DFT (r2SCAN) gives Ti$_{2}$Ni$_{2}$PdPtAl$_{2}$ (space group P$\bar{4}$m2, no. 115) a real part of the dielectric constant at a wavelength of 633 nm of 7.8 and an ε$_{2}$ at 633 nm of 14.

DFT (r2SCAN) predicts that Ba4Pd3Si (space group Pmm2) has a real part of the dielectric constant at a wavelength of 633 nm of 5.6 and an ε$_{2}$ at 633 nm of 12.

DFT (r2SCAN) predicts that tetragonal Pd2CeP2 (space group I4/mmm) has a real part of the dielectric constant at a wavelength of 633 nm of 0.99 and an ε$_{2}$ at 633 nm of 16.

DFT (r2SCAN) predicts that Sr$_{2}$Pt$_{4}$GaAs$_{3}$ (space group P$\bar{4}$m2, no. 115) has a real part of the dielectric constant at a wavelength of 633 nm of -3.2 and an ε$_{2}$ at 633 nm of 13.

DFT (r2SCAN) gives ZrCuAl (space group P$\bar{6}$2m, no. 189) a real part of the dielectric constant at a wavelength of 633 nm of 2.2 and an ε$_{2}$ at 633 nm of 24.

DFT (r2SCAN) predicts that Ba3MgAg2 (space group P4/mmm) has a real part of the dielectric constant at a wavelength of 633 nm of 3.5 and an ε$_{2}$ at 633 nm of 7.8.

r²SCAN+rVV10 predicts that Pd2TeSe3 (space group C2/m) has a real part of the dielectric constant at a wavelength of 633 nm of -14 and an ε$_{2}$ at 633 nm of 28.

DFT (r2SCAN) predicts that CaRuGe$_{2}$ (space group P2$_{1}$/m, no. 11) has a real part of the dielectric constant at a wavelength of 633 nm of 2.1 and an ε$_{2}$ at 633 nm of 14.

DFT (r2SCAN) predicts that Ni$_{3}$Pd$_{2}$Ga$_{8}$ (space group Cmmm, no. 65) has a real part of the dielectric constant at a wavelength of 633 nm of -6.1 and an ε$_{2}$ at 633 nm of 11.

DFT (r2SCAN) predicts that Sc$_{2}$AuSi$_{2}$ (space group C2/m, no. 12) has a real part of the dielectric constant at a wavelength of 633 nm of 6.2 and an ε$_{2}$ at 633 nm of 17.

DFT (r2SCAN) gives Y8Ru3Au2 (space group Cmmm) a real part of the dielectric constant at a wavelength of 633 nm of 0.70 and an ε$_{2}$ at 633 nm of 17.

DFT (r2SCAN) predicts that PrNi2Si2 (space group I4/mmm) has a real part of the dielectric constant at a wavelength of 633 nm of -0.04 and an ε$_{2}$ at 633 nm of 9.1.

DFT (r2SCAN) predicts that Mo$_{2}$As$_{3}$ (space group C2/m, no. 12) has a real part of the dielectric constant at a wavelength of 633 nm of 11 and an ε$_{2}$ at 633 nm of 16.

DFT (r2SCAN) gives BaNb3S6 (space group P63/mcm) a real part of the dielectric constant at a wavelength of 633 nm of 12 and an ε$_{2}$ at 633 nm of 3.1.

r²SCAN+rVV10 gives Nb$_{2}$CTeSe (space group P3m1, no. 156) a real part of the dielectric constant at a wavelength of 633 nm of 12 and an ε$_{2}$ at 633 nm of 12.

DFT (r2SCAN) gives Hf$_{2}$FeAu (space group P4/mmm, no. 123) a real part of the dielectric constant at a wavelength of 633 nm of 0.59 and an ε$_{2}$ at 633 nm of 13.

DFT (r2SCAN) gives Ca$_{5}$Al$_{4}$ (space group C2/m, no. 12) a real part of the dielectric constant at a wavelength of 633 nm of -6.1 and an ε$_{2}$ at 633 nm of 15.

DFT (r2SCAN) predicts that SrCuGa$_{2}$ (space group Cmcm, no. 63) has a real part of the dielectric constant at a wavelength of 633 nm of -0.10 and an ε$_{2}$ at 633 nm of 14.

DFT (r2SCAN) predicts that AgAuNb$_{2}$Se$_{4}$ (space group P$\bar{3}$m1, no. 164) has a real part of the dielectric constant at a wavelength of 633 nm of 7.6 and an ε$_{2}$ at 633 nm of 9.8.

DFT (r2SCAN) gives Pd$_{2}$GaAl$_{8}$ (space group C2/m, no. 12) a real part of the dielectric constant at a wavelength of 633 nm of -7.5 and an ε$_{2}$ at 633 nm of 41.

DFT (r2SCAN) gives Pd4Pt5Zn (space group P4/mmm) a real part of the dielectric constant at a wavelength of 633 nm of -19 and an ε$_{2}$ at 633 nm of 22.

r²SCAN+rVV10 predicts that CaInAs (space group P4/nmm, no. 129) has a real part of the dielectric constant at a wavelength of 633 nm of 4.6 and an ε$_{2}$ at 633 nm of 8.8.

r²SCAN+rVV10 gives Sr$_{4}$AuBi$_{2}$Sb$_{2}$ (space group C2/m, no. 12) a real part of the dielectric constant at a wavelength of 633 nm of 14 and an ε$_{2}$ at 633 nm of 14.

DFT (r2SCAN) predicts that Rh$_{6}$ZnAl$_{5}$ (space group Cmmm, no. 65) has a real part of the dielectric constant at a wavelength of 633 nm of 1.7 and an ε$_{2}$ at 633 nm of 17.